Simulation summary

crystal	space group	case	theory	result
SiGe	R-3m	+2% biaxial strain in the (10-10) plane	PBE	strain energy per atom 9.057 meV/atom; avg. in-plane stress (+ = tension) 3.188 GPa
CdZn2S3	I-4m2	-1% biaxial strain in the (001) plane	PBE+D3(BJ)	strain energy per atom 1.061 meV/atom; avg. in-plane stress (+ = tension) -0.725 GPa
YGaAl2N4	C2/m	+1% uniaxial strain along [100], other dimensions held	r2SCAN	strain energy per atom 1.429 meV/atom; uniaxial normal stress (compression negative) 4.714 GPa
cesium chloride (CsCl)	Pm-3m	-3% biaxial strain in the (110) plane	PBE	strain energy per atom 6.841 meV/atom; avg. in-plane stress (+ = tension) -0.990 GPa
NiCu3	Cmmm	-2.4% biaxial strain in the (100) plane	PET-OMat-S (machine-learned potential)	strain energy per atom 11.31 meV/atom; avg. in-plane stress (+ = tension) -6.690 GPa
GeSi2O6	C2	-1.6% uniaxial strain along [001]	rigid-ion Morse (force field)	strain energy per atom 0.853 meV/atom; uniaxial normal stress (compression negative) -1.240 GPa
WMoSe3Te	P3m1	-2.25% uniaxial strain along [1-100]	PET-OMat-S+D3(BJ) (machine-learned potential)	strain energy per atom 5.308 meV/atom; uniaxial normal stress (compression negative) -3.643 GPa
strontium cadmium zinc arsenide (SrCdZnAs2)	P3m1	+3% biaxial strain in the (0001) plane	SevenNet-l3i5 (machine-learned potential)	strain energy per atom 11.01 meV/atom; avg. in-plane stress (+ = tension) 2.278 GPa
ordered Zr0.25Ti0.75N	Cmmm	-1.6% biaxial strain in the (001) plane	GFN1-xTB (tight binding)	strain energy per atom 6.353 meV/atom; avg. in-plane stress (+ = tension) -7.250 GPa
WGeSiO6	P2	-1% biaxial strain in the (001) plane	PBE	strain energy per atom 1.577 meV/atom; avg. in-plane stress (+ = tension) -1.324 GPa
lithium calcium antimonide (LiCaSb)	P4/nmm	+3% biaxial strain in the (001) plane	PET-OMat-S+D3(BJ) (machine-learned potential)	strain energy per atom 9.530 meV/atom; avg. in-plane stress (+ = tension) 2.014 GPa
copper titanium sulfide (Cu4TiS4)	I-42m	-4.5% biaxial strain in the (001) plane	LDA	strain energy per atom 29.48 meV/atom; avg. in-plane stress (+ = tension) -6.678 GPa
GaAlP2	P3m1	-2% uniaxial strain along [11-20]	PET-OMat-S+D3(BJ) (machine-learned potential)	strain energy per atom 3.460 meV/atom; uniaxial normal stress (compression negative) -2.739 GPa
ordered Cd0.5Hg0.5Te	P3m1	-3% uniaxial strain along [11-20], other dimensions held	r2SCAN	strain energy per atom 6.479 meV/atom; uniaxial normal stress (compression negative) -1.886 GPa
ordered Ge2.5Si0.5N4	I-4	+2% biaxial strain in the (001) plane	r2SCAN	strain energy per atom 8.329 meV/atom; avg. in-plane stress (+ = tension) 6.076 GPa
tungsten molybdenum oxide (W2MoO9)	Cmmm	+1.6% biaxial strain in the (001) plane	PBEsol	strain energy per atom 10.12 meV/atom; avg. in-plane stress (+ = tension) 6.936 GPa